At the PET-OMat-S (machine-learned potential) level, Ti3Pt2NiSi3 (P3m1) shows a B_0 of 158 GPa.
According to rVV10, CuZnBi (Cmcm) has a B_0 of 46 GPa.
At the DFT (PBEsol) level, MnCo5Ga4 (P4/mmm) shows a B_0 of 201 GPa.
At the PET-OMat-S (machine-learned potential) level, Ta7NbN6 (C2/m) shows a B_0 of 299 GPa.
At the SevenNet-l3i5 (machine-learned potential) level, Pd8Sn (I4/mmm) shows a B_0 of 157 GPa.
According to DFT (PBEsol), Ca4S3 (R-3m) has a B_0 of 46 GPa.
At the DFT (PBEsol) level, Ga4SiGeTe2 (I-4) shows a B_0 of 55 GPa.
At the PET-OMat-S (machine-learned potential) level, Y6Ru8BiSb (P2/m) shows a B_0 of 124 GPa.